First-principles data

Formula, Symmetry, Case, Functional, Remark, Result, lab value
CdPd₂ScY₄, "I4/mcm, no. 140", -, r²SCAN, -, volume 25 Å³ per atom, -
Al₄Ga₂O₉, "C2/m, no. 12", -, r²SCAN, -, theoretical band-gap energy 4.4 eV, -
V₂₄GaBi₇O₇₂, "C2, no. 5", -, r²SCAN, -, theoretical density 4.19 g/cm³; formation energy ΔE_cp relative to the most competing phases 51 meV atom⁻¹; cohesive energy of the solid 5.50 eV atom⁻¹, -
ScBiO₄, "P2/c, no. 13", -, r2SCAN+rVV10, -, volume 12 Å³ per atom, -
CdHgAsI, "Pmma, no. 51", -, r2SCAN+rVV10, -, volume 33 Å³ per atom, -
CaLaGa3O7, P21, -, DD-r2SCANH with spin-orbit coupling, -, "DD-r²SCANH direct–fundamental gap difference E_g,dir − E_g 0.00 eV", -
sodium sulfite, "P3̄, no. 147", -, r2SCAN+rVV10, -, formation energy per atom -1.9 eV atom⁻¹, "formation enthalpy = -1.883 eV/atom (trigonal, 298 K)"
Sc₃Si₅, "P6̄2m, no. 189", -, r2SCAN+rVV10, -, theoretical density 3.44 g/cm³; formation energy ΔE_cp relative to the most competing phases 15 meV atom⁻¹; cohesive energy of the solid 5.24 eV atom⁻¹; DOS at the Fermi level 0.40 per eV per atom, -
Bi₂GeO₅, "Cmc2₁, no. 36", -, HSE, -, formation energy per atom -1.4 eV atom⁻¹, -
Sc₄KTe₆, "Cmcm, no. 63", -, r2SCAN+rVV10, -, theoretical density 5.08 g/cm³; formation energy ΔE_cp relative to the most competing phases 78 meV atom⁻¹; cohesive energy of the solid 4.37 eV atom⁻¹; DOS at the Fermi level 0.34 per eV per atom, -
CuPtBa₂(0001) surface, "P6₃/mmc, no. 194", -, RPBE, -, N adsorption energy (RPBE) 0.28 eV, -
wurtzite-kesterite ZnAg₂SiS₄, -, carriers: electrons, HSE, -, effective mass m* of electrons along the axis of smallest mass from the HSE06 hybrid functional 0.22 mₑ; maximum eigenvalue of the electron effective mass tensor at the HSE06 level 0.25 mₑ; assured conduction-band density of states effective mass at the HSE06 level 0.23 mₑ; electron Fermi-surface complexity factor calculated with the HSE06 hybrid functional 1; assured N_v*K* for electrons (HSE06) 1; smallest HSE06-calculated vertical energy difference between the electron band and the next band near the CB edge 1.1 eV, -
Al₄Ag₈Tb, "I4/mmm, no. 139", -, r²SCAN, 4f moments left out, magnetic moment 0.0 μB/atom, -
Zn₂CdSe₂S, "Cmc2₁, no. 36", -, r2SCAN+rVV10, -, volume 23 Å³ per atom, -
alpha-tantalum hemicarbide, -, -, r2SCAN+rVV10, -, theoretical density 15.09 g/cm³; formation energy ΔE_cp relative to the most competing phases -106 meV atom⁻¹; cohesive energy of the solid 8.85 eV atom⁻¹; DOS at the Fermi level 0.21 per eV per atom, density = 15 g/cm³; Ta2C (hexagonal): cohesive energy = 8.58 eV per atom (atomization energy from thermochemical data at 298 K)
ZnCa₃O, "Pm3̄m, no. 221", -, r2SCAN+rVV10, -, equilibrium crystal shape (ECS) elongation 1; flatness of the equilibrium crystal shape 1; largest {hkl} Wulff area fraction 47 %; area-weighted mean surface energy from the Wulff construction 0.80 J/m2; formation energy ΔE_f for a 5 nm crystallite -1.216 eV atom⁻¹; Wulff shape sphericity Ψ 0.94, -
InCo₈Hf₃, "P3m1, no. 156", -, r²SCAN, -, volume 14 Å³ per atom, -
BiAu₂, "Fd3̄m, no. 227", -, HSE06 with spin-orbit coupling, -, theoretical band-gap energy 0.0 eV, "band gap = 0 eV (a metal, no gap)"
Ir₃Si₅, "P2₁/c, no. 14", Ga(Si), "the study of a defect (r2SCAN, against HSE06's band edges)", -, ΔH_f of the defect at E_F = E_VBM + E_g/2 in its most favorable growth limit -0.15 eV, -
CsFeMo2O8, P-3m1, -, r2SCAN+U, -, volume 19 Å³ per atom, -
Hf₇SrLiO₁₆, "P1, no. 1", -, GGA-PBEsol, -, compression modulus 166 GPa, -
Heusler GaVCo₂, -, elements: metals, r²SCAN, -, minimum anti-site pair energy 1.39 eV, -
Al₇In₂₄SbN₃₂, "P1, no. 1", -, HSEsol, -, volume 14 Å³ per atom, -
HoTlTe₂, "R3̄m, no. 166", start: r²SCAN, G0W0@r2SCAN, 4f levels left out, "G0W0-corrected r2SCAN minimum direct band gap 2.47 eV; energy difference between the lowest direct and fundamental quasiparticle gaps (G₀W₀, r²SCAN starting point) 0.98 eV", -